First-principles data

r2SCAN meta-GGA predicts that orthorhombic MoWO5 (space group Amm2) has a N(E) within ~0.2 eV of EF of 0.298 states/eV per atom. DFT (PBEsol) gives NaAg2 (space group Fd-3m) (at 2.5 GPa) a N(E) within ~0.2 eV of EF of 0.265 states/eV per atom. DFT (PBEsol) gives hexagonal MnAs a N(E) within ~0.2 eV of EF of 0.676 states/eV per atom, an average electron speed at the Fermi level of 3.490 10⁵ m/s, a DOS spin polarization near EF of -18.60 % and a maximum spin magnetic moment on a single atom of 2.909 μB. Experimentally, it has an ordered moment of 3.5 μB (NiAs type, powder, for Mn, 130 K, magnetic form factor extrapolated to zero scattering vector, neutron diffraction). r2SCAN meta-GGA gives tetragonal Cd3SnS2Te2 (space group P4/mmm) (at 1 GPa) a N(E) within ~0.2 eV of EF of 0.137 states/eV per atom. DFT-LDA predicts that Ti2W3Cu (space group C2) has a N(E) within ~0.2 eV of EF of 1.024 states/eV per atom. PBE+D3(BJ) predicts that orthorhombic B4N3As (space group Imm2) (on the lattice of B4N3P) has a N(E) within ~0.2 eV of EF of 0.057 states/eV per atom. TPSS predicts that trigonal ScLuTi2O6 (space group P-3m1) (at 5 GPa) has a N(E) within ~0.2 eV of EF of 0.412 states/eV per atom, a DOS spin polarization near EF of 52.49 % and a maximum spin magnetic moment on a single atom of 0.401 μB. DFT (PBEsol) gives AlInCO (space group R3m) (at 20 GPa) a N(E) within ~0.2 eV of EF of 0.208 states/eV per atom. DFT (PBEsol) predicts that orthorhombic Ta2ZrC3 (space group Immm) (on the lattice of Ta2TiC3) has a N(E) within ~0.2 eV of EF of 0.269 states/eV per atom. WC gives tetragonal CaIn2Si2 (space group P4mm) (-1% biaxial strain in the (001) plane) (remark: doubtful) a N(E) within ~0.2 eV of EF of 0.162 states/eV per atom. DFT (PBEsol) predicts that tetragonal Mg4P2Se (space group P4/mmm) has a N(E) within ~0.2 eV of EF of 0.433 states/eV per atom. r2SCAN meta-GGA predicts that tetragonal AgAs2 (space group I4/mmm) has a N(E) within ~0.2 eV of EF of 0.316 states/eV per atom and an average electron speed at the Fermi level of 10.20 10⁵ m/s. DFT (PBEsol) predicts that orthorhombic RuTiS4 (space group Cmmm) has a N(E) within ~0.2 eV of EF of 0.619 states/eV per atom. DFT (PBEsol) gives trigonal PbSi2Ge3 (space group P3m1) a N(E) within ~0.2 eV of EF of 0.149 states/eV per atom. rev-vdW-DF2 gives hexagonal SnMoSe4 (space group P-6m2) a N(E) within ~0.2 eV of EF of 0.321 states/eV per atom. DFT (PBE) predicts that tetragonal Co2HfSi2 (space group I4/mmm) (-4.5% biaxial strain in the (001) plane) has a N(E) within ~0.2 eV of EF of 0.484 states/eV per atom, an energy relative to the unstrained structure of 67.29 meV per atom and an average in-plane stress (σxx + σyy)/2 (tensile > 0) of -18.78 GPa.